Computed values

Mn3Ni2Al in P4/mmm; r²SCAN; magnetic moment per atom: 0.8 Bohr magnetons per atom
CoIn2 in Fddd; r²SCAN (remark: the magnetic order is undecided); magnetic moment per atom: 0.0 Bohr magnetons per atom
Ta2BC in No. 63; r²SCAN; magnetic moment per atom: 0.0 Bohr magnetons per atom
NiMnO3 in Pm-3m; r²SCAN; magnetic moment per atom: 0.8 Bohr magnetons per atom [experiment: NiMnO3 (R-3): saturation moment per atom = 0.088 μB (298 K, room temperature, not ground state)]
K2MnSe2 in Ibam; HSE06; magnetic moment per atom: 0.0 Bohr magnetons per atom
SnNbMn2 in No. 216; r²SCAN; magnetic moment per atom: 1.4 Bohr magnetons per atom
Zn2CoMnO4 in Pm; r²SCAN+U+rVV10 (remark: the magnetic order is undecided); magnetic moment per atom: 0.2 Bohr magnetons per atom
Ni2CuSn in Fm-3m; r²SCAN; magnetic moment per atom: 0.0 Bohr magnetons per atom
CoRuSb3As in C2/m; r²SCAN; magnetic moment per atom: 0.0 Bohr magnetons per atom
Cd2SrSb2 in No. 164; r²SCAN+rVV10; magnetic moment per atom: 0.0 Bohr magnetons per atom
Cr5CsTe8 in No. 12; r²SCAN; magnetic moment per atom: 1.1 Bohr magnetons per atom
NbCI in No. 59; r²SCAN+D3; magnetic moment per atom: 0.0 Bohr magnetons per atom
BiBaCs in No. 129; r²SCAN+rVV10; magnetic moment per atom: 0.0 Bohr magnetons per atom
BeTiP in No. 129; r²SCAN; magnetic moment per atom: 0.0 Bohr magnetons per atom
BeCu3Tm2 in No. 194; r²SCAN (remark: 4f moments left out); magnetic moment per atom: 0.0 Bohr magnetons per atom
Sr2CoRhO6 in C2/m; r²SCAN+U; magnetic moment per atom: 0.6 Bohr magnetons per atom
TaAg2LiO4 in No. 15; PBE; magnetic moment per atom: 0.0 Bohr magnetons per atom
Hf4C3Br2 in P-3m1; r²SCAN+rVV10; magnetic moment per atom: 0.0 Bohr magnetons per atom
NaV2Cl6 in R3; r²SCAN+U; magnetic moment per atom: 0.6 Bohr magnetons per atom
Ti5B4S3 in No. 187; PBE; magnetic moment per atom: 0.0 Bohr magnetons per atom
Cu2LiS2 in No. 156; r²SCAN; magnetic moment per atom: 0.0 Bohr magnetons per atom
NpK3F8 in No. 139; r²SCAN (remark: the magnetic order is undecided); magnetic moment per atom: 0.2 Bohr magnetons per atom
Rh2SrGe in No. 166; r²SCAN; magnetic moment per atom: 0.0 Bohr magnetons per atom
CuAgRb2Cl6 in No. 225; r²SCAN+rVV10; magnetic moment per atom: 0.0 Bohr magnetons per atom